First-principles data

We ran rev-vdW-DF2//r2SCAN+rVV10 on the reaction [C6H6N]* + ZrCl4 → Cl* + [C6H6N]ZrCl3 at a full inhibitor layer of aniline (bound by aniline + OH* → C6H6N* + H2O; 4.2 per nm²), less one molecule per cell, on amorphous HfO2 with 6.7 OH per nm² (1.19 nm² cell) (remark: not checked against measurements; in the adsorbed product the ligand only bridges to the surface; one patch of a glass that a learned potential made) and found that its reaction energy (from the separated reactants to the adsorbed products) is -0.55 eV.